{"formula": "R-3c IrF3(10-14) on Fm-3m HfO2(110)", "xc": "r²SCAN+rVV10 with HSE06 band edges", "valence band offset ΔEv (positive if lower in HfO2) [eV]": 1.30, "conduction band offset ΔEc (positive if lower in HfO2) [eV]": -0.901}
{"formula": "GaS (0001) deposited on Bi2Te2S (0001)", "xc": "r²SCAN+rVV10 with HSE06 band edges", "valence band offset ΔEv (positive if lower in Bi2Te2S) [eV]": -0.783, "conduction band offset ΔEc (positive if lower in Bi2Te2S) [eV]": 1.26}
{"formula": "KMgF3 (110) deposited on BaMg2P2 (0001)", "xc": "r²SCAN+rVV10 with HSE06 band edges", "valence band offset ΔEv (positive if lower in BaMg2P2) [eV]": -6.78, "conduction band offset ΔEc (positive if lower in BaMg2P2) [eV]": 1.26}
{"formula": "BaZrO3 (110) deposited on BAs (110)", "xc": "r²SCAN+rVV10 with HSE06 band edges", "valence band offset ΔEv (positive if lower in BAs) [eV]": -4.19, "conduction band offset ΔEc (positive if lower in BAs) [eV]": -1.27}